Calculated properties

r2SCAN run on CaPt4Sn (F-43m) finished: real part of the dielectric function at 633 nm = 4.9, imaginary part of the dielectric function at 633 nm = 32
r²SCAN+rVV10 run on K₃Y₃HfSe₈ (R3̄m, rhombohedral) finished: electron DOS mass m_de = 0.69 mₑ, effective density of states in the conduction band at 300 K = 1.4e+19 per cm³, spacing of the two lowest CBs = 0.19 eV, hole eff. mass = 0.70 mₑ, density-of-states mass m_d* for holes = 1.6 mₑ, N_V (300 K) = 5.1e+19 per cm³
r2SCAN run on Sc₃Au₄Al₂ (C2/m, monoclinic) finished: 44 component of the elastic stiffness tensor in Voigt notation = 42.5 GPa, 55 component of the elastic stiffness tensor in Voigt notation = 48.9 GPa, 66 component of the elastic stiffness tensor in Voigt notation = 51.2 GPa, 15 component of the elastic stiffness tensor in Voigt notation = -27.4 GPa, 25 component of the elastic stiffness tensor in Voigt notation = -22.5 GPa, 35 component of the elastic stiffness tensor in Voigt notation = -26.8 GPa
r2SCAN run on La2Au2Ga3 (C2/m) finished: perceptual lightness L* = 81, a* coordinate in CIELAB color space = -2, yellowness (b*) = 5, C* value in CIELAB color space = 6
r²SCAN+U run on TlCu₂F₄ (C2/c, monoclinic) finished: V_zz at the Tl nucleus = 4.97 ×10²¹ V/m², EFG asymmetry (Tl) = 0.37
r2SCAN run on Pd₄GaBi (Pmna, orthorhombic) finished: absolute value of eQV_zz/h at the bismuth nucleus = 359 MHz, maximum bismuth nuclear quadrupole resonance (NQR) frequency = 57.8 MHz
r2SCAN run on Y₄MgZn (P4/mmm, tetragonal) finished: N(E_F) = 0.86 per eV per atom
r2SCAN run on HfSn (P2₁3, cubic) finished: volume-normalised absorption cross-section of a small spherical particle in water over 400–700 nm = 15 μm²/μm³, volume-normalised absorption cross-section of a small spherical particle in water over 700–1350 nm = 6.8 μm²/μm³